Computed values

compound  case  theory  remark  result
the reaction HCOOH* → HCOO* + H* on Ru(10-15) precovered with 2.4 Me-amd per nm²  1.69 nm² cell, Me-amd: N,N'-dimethylacetamidinate  RPBE//rev-vdW-DF2  not checked against measurements  ΔE$_{rxn}$ (species adsorbed separately) -1.00 eV
the reaction Rh(cyclo[CH2CH2CHCHCH2CHCHCH])* → Rh* + cyclo[CH2CH2CHCHCH2CHCHCH]* on Rh(100)  -  rev-vdW-DF2  this method puts whole depositions too far uphill  ΔE$_{rxn}$ (species adsorbed separately) -0.21 eV
amorphous Zr$_2$Al$_2$O$_7$ network  reaction Al-O + H2 → Al-H + H-O of one molecule with one Al-O bond, scission of one typical 1.83 Å bond, first shell of attacked Al: 5 O, of departing O: 2 Al + 1 Zr, O-centered angles involving this bond 105° and 152°  r²SCAN on r²SCAN+rVV10 geometries  the same calculation in r2SCAN+rVV10 missed its lab check on reaction energies; a learned potential made the glass; other bonds change too; the search is unsure in glasses with a metal  energy of the product minus that of the free molecule plus the empty glass 1.64 eV
cyclo[CH$_2$CH$_2$CH$_2$CH$_2$CH]* + * → cyclo[CH$_2$CH$_2$CH$_2$CHCH]* + H* on Al-terminated ZrAl$_3$(110) in the D0_23 structure  -  rev-vdW-DF2  not checked against measurements  ΔE$_{rxn}$ (species adsorbed separately) 0.02 eV
Ge(001)-(2×1)-H surface  reaction SiCl4(g) + H* → SiCl3* + HCl(g) (exchange with a surface group; the two bonds swap partners) at a surface Ge atom, 2.56 nm² surface cell  rev-vdW-DF2//r²SCAN+rVV10  not checked against measurements  E$_{rxn}$ (separated products vs. separated reactants) 0.19 eV
Ta(110) clean surface  reaction SiH2Cl2 → SiH2Cl* + Cl* (dissociative adsorption), 1.23 nm² surface cell  rev-vdW-DF2//r²SCAN+rVV10  not checked against measurements  reaction energy at the most stable site found, from separated reactants to product -3.56 eV
the reaction H2* → 2 H* on Mo(321) precovered with 1.8 C6H6 per nm²  1.67 nm² cell  RPBE//rev-vdW-DF2  not checked against measurements; it may split as it lands  ΔE$_{rxn}$ (species adsorbed separately) -1.19 eV
the reaction CH2NH2* → CH2* + NH2* on Al/Cu-terminated θ-CuAl2(101)  -  rev-vdW-DF2  not checked against measurements  ΔE$_{rxn}$ (species adsorbed separately) -0.41 eV
W(110) with a terrace I coverage of 0.9 nm⁻²  etch step *W + *I → WI(g) (the W is an adatom, and takes I from the terrace), 1.13 nm² surface cell  rev-vdW-DF2//r²SCAN+rVV10  not checked against measurements  ΔE$_r$ for forming the adsorbed products, before they desorb 0.52 eV
SiH$_2$I$_2$* → SiHI$_2$* + H* on Si/Ti-terminated Ti$_5$Si$_3$(0001)  -  rev-vdW-DF2  not checked against measurements; the program warned about an electronic state; an adsorbate has partly split  ΔE$_{rxn}$ (species adsorbed separately) -1.29 eV
amorphous WO3  reaction W-O + H2O → W-OH + H-O of one molecule with one W-O bond, at one 2.06 Å bond picked for a low transition state, with the attacked W bonded to 6 O, and the leaving O to 2 W at an angle of 105° to the bond  rev-vdW-DF2 on r²SCAN+rVV10 geometries  the same calculation in r2SCAN+rVV10 missed its lab check on reaction energies; a learned potential made the glass; other bonds change too; its cells are open ones, with large voids; the search is unsure in glasses with a metal; the molecule falls apart with no barrier; includes a lasting rearrangement of the glass  energy of the product minus that of the free molecule plus the empty glass -0.66 eV
the reaction SiH2I2* → SiHI2* + H* on Si-terminated NbSi2(10-12) precovered with 3.9 N(CH3)2 per nm²  1.53 nm² cell  rev-vdW-DF2  not checked against measurements; an adsorbed state may be short-lived; it may split as it lands; the surface itself rearranges; a bond is so stretched that an adsorbate may be little more than its pieces; the layer rearranges into a higher form than its reference, and a lower one may exist  ΔE$_{rxn}$ (species adsorbed separately) -0.65 eV
CH$_3$C(O)CC(CH$_3$)O(ads) → CH$_3$CCC(CH$_3$)O(ads) + O(ads) over O-precovered (5.9 per nm²) Al/Rh-terminated RhAl(110)  surface cell area 1.01 nm²  rev-vdW-DF2  not checked against measurements; the surface itself rearranges  ΔE$_{rxn}$ (species adsorbed separately) -0.53 eV
reaction Zr(CH3O)(MeCp)2(CH3)* + H* → Zr(CH3O)(MeCp)(CH3)* + MeCpH* on Si-terminated ZrSi2(021) (axes c < a < b)  MeCpH: 1-methylcyclopentadiene  optB88-vdW//rev-vdW-DF2  this method puts whole depositions too far uphill  ΔE$_{rxn}$ (species adsorbed separately) -0.44 eV
reaction Sc(Cp)* → Sc(cyclo[CCHCHCHCH])* + H* on Al/Sc-terminated Al3Sc(111) precovered with 6.9 Sc per nm²  surface cell area 1.16 nm²  RPBE//rev-vdW-DF2  this method puts whole depositions too far uphill; the program warned about an electronic state  ΔE$_{rxn}$ (species adsorbed separately) -0.44 eV
the reaction CCHCHCHCC* → CCHCHCHC* + C* on Al/Ru-terminated RuAl(110)  -  RPBE//rev-vdW-DF2  not checked against measurements  ΔE$_{rxn}$ (species adsorbed separately) -0.43 eV
CoCl$_2$(ad) → CoCl(ad) + Cl(ad) on Al/Co-terminated CoAl(110) precovered with CH$_3$CH(CH$_2$)CH$_3$ at 3.3 × 10¹⁴ cm⁻²  surface cell area 0.91 nm²  RPBE//rev-vdW-DF2  this method puts whole depositions too far uphill  ΔE$_{rxn}$ (species adsorbed separately) -1.22 eV
hydroxylated α-Al2O3(0001), with 15.3 bridging OH per nm²  reaction O-H* + Al2Cl6 → O-Al2Cl5* + HCl (first ligand exchange), 1.37 nm² cell  HSE06-D3(BJ)//r²SCAN+rVV10  not checked against measurements; other bonds change too  energy of reaction ΔE$_r$ (reactants and products both separated) -2.32 eV; ΔE (separated reactants → adsorbed products, before desorption) -3.01 eV; gaseous product desorption energy 0.69 eV
SiCl$_2$OCH$_3$(ads) → SiClOCH$_3$(ads) + Cl(ads) on HfSi(210) (Si termination, b < c < a setting)  -  RPBE//rev-vdW-DF2  not checked against measurements  ΔE$_{rxn}$ (species adsorbed separately) -0.11 eV
CNH$_2$* → CNH* + H* on Co/Si-terminated CoSi$_2$(110)  -  RPBE//rev-vdW-DF2  not checked against measurements  ΔE$_{rxn}$ (species adsorbed separately) 0.16 eV
H* + NiHCl* → H$_2$* + NiCl* on Al-terminated NiAl(100)  -  rev-vdW-DF2  this method puts whole depositions too far uphill  ΔE$_{rxn}$ (species adsorbed separately) 1.19 eV
surface reaction SiH$_3$CH$_3$* → SiH$_2$CH$_3$* + H* over NiSi(111) (Ni/Si termination) at an iPr-dad coverage of 0.6 per nm²  1.54 nm² cell, iPr-dad: 1,4-diisopropyl-1,4-diazabutadiene  r²SCAN+rVV10//rev-vdW-DF2  not checked against measurements; an adsorbed state may be short-lived  ΔE$_{rxn}$ (species adsorbed separately) -1.45 eV
Hf(NH$_3$)Cl$_3$* → Hf(NH$_3$)Cl$_2$* + Cl* on Hf/N-terminated HfN(100)  -  optB88-vdW//rev-vdW-DF2  this method puts whole depositions too far uphill  ΔE$_{rxn}$ (species adsorbed separately) 0.01 eV
amorphous Ta2O5 with 4.7 OH per nm²  reaction O-H* + O-Zr(C5H5)(NMe2)2* → (O)2Zr(C5H5)(NMe2)* + HNMe2 (later ligand exchange; following O-H* + ZrCp(NMe2)3 → O-Zr(C5H5)(NMe2)2* + HNMe2; the grafted Zr is bonded to one O of the surface; one surface proton has also moved), 1.27 nm² cell  r²SCAN+rVV10  not checked against measurements; one patch of a glass that a learned potential made; the starting surface has a lower form  energy change of reaction, final state = separated products -0.09 eV; reaction energy to separated products at the most favorable site found -0.45 eV; reaction energy, final state = products on the surface before desorption -1.03 eV; product desorption energy 0.93 eV
dissociation step *Pt(CH$_2$CHCH$_2$)$_2$ → *Pt(CH$_2$CHCH$_2$) + *CH$_2$CHCH$_2$ on the (111) facet of Pt  -  RPBE//rev-vdW-DF2  this method puts whole depositions too far uphill  ΔE$_{rxn}$ (species adsorbed separately) -0.28 eV
surface reaction Si$_3$H$_8$* → SiH$_3$SiHSiH$_3$* + H* on silicon-terminated tetragonal MoSi$_2$(112) precovered with 1.8 C$_6$H$_6$/nm²  surface cell area 1.65 nm²  rev-vdW-DF2  not checked against measurements; an adsorbed state may be short-lived  ΔE$_{rxn}$ (species adsorbed separately) -0.79 eV
α-cristobalite SiO$_2$(101) at a hydroxyl coverage of 4.9 nm⁻² (one OH per silanol Si)  reaction Al-O-H* + Zr(NMe2)4 → Al-O-Zr(NMe2)3* + HNMe2 (next cycle's ligand exchange; following O-H* + AlMe3 → O-AlMe2* + CH4 and then O-AlMe2* + H2O → O-AlMe(OH)* + CH4 and then O-AlMe(OH)* + H2O → O-Al(OH)2* + CH4; the grafted Al is bonded to one O and one OH of the surface), 1.63 nm² supercell  HSE06-D3(BJ)//r²SCAN+rVV10  not checked against measurements; other bonds change too; the starting surface has a lower form  energy of reaction ΔE$_r$ (reactants and products both separated) -1.25 eV; ΔE (separated reactants → adsorbed products, before desorption) -3.02 eV; gaseous product desorption energy 1.77 eV
Si0.5Ge0.5(100)-(2×1), with one Cl on each dimer atom  etch step (*Si)GeCl3 + H(g) → *Si• + GeHCl3(g) (H• breaking the last Ge-Si back bond, from the Ge side; once the site has reacted with 2 Cl2), at a site with one Ge that starts bonded to Cl at 2.18, Cl at 2.18, Cl at 2.20, Cl at 2.77 and Si at 2.53 Å, whose 2.53 Å bond breaks, 1.22 nm² cell  r²SCAN+rVV10  not checked against measurements; includes the strain of a crowded layer; may include the relief of strain in an etched pit; one random arrangement of the alloy; other bonds change too  energy of reaction for infinitely separated reactants and products -3.55 eV
amorphous AlN network  reaction Al-N + H2S → Al-SH + H-N of one molecule with one Al-N bond, attack at the Al of one AlN4 unit, 1.87 Å bond taken as typical, leaving N shared by 3 Al at 110° and 114° to this bond  r²SCAN on r²SCAN+rVV10 geometries  the same calculation in r2SCAN+rVV10 missed its lab check on reaction energies; a learned potential made the glass; other bonds change too; the search is unsure in glasses with a metal; the molecule falls apart with no barrier; the attacked bond doesn't fully break  energy of the product minus that of the free molecule plus the empty glass 3.92 eV
bare rutile GeO2(110)  etch step *GeCl2 + HCl(g) → *GeCl2-Cl + H (on 1 O) (HCl splitting its H-Cl bond; once the site has reacted with 2 HCl), 1.07 nm² cell  RPBE//r²SCAN+rVV10  not checked against measurements; other bonds change too; sensitive to the slab's thickness  E$_{rxn}$ (product minus isolated reactants) -0.44 eV
Si$_3$H$_8$* → SiH$_3$SiH$_2$SiH$_2$* + H* over Si-terminated NiSi$_2$(111) in the presence of 5.2 CH$_2$CHCH$_2$ per nm²  surface cell area 1.15 nm²  optB88-vdW//rev-vdW-DF2  not checked against measurements; the surface itself rearranges; the layer has a lower arrangement that the search missed; the search may have missed a lower arrangement of the layer  ΔE$_{rxn}$ (species adsorbed separately) -0.06 eV
H-terminated diamond(111) with one H per top C atom  etch step (*C)3CH + I(g) → (*C)3C• + HI(g) (I• taking H), 0.88 nm² surface cell  rev-vdW-DF2//r²SCAN+rVV10  not checked against measurements; without the halogen atom's spin-orbit coupling  reaction energy at infinite separation of both reactants and products 1.00 eV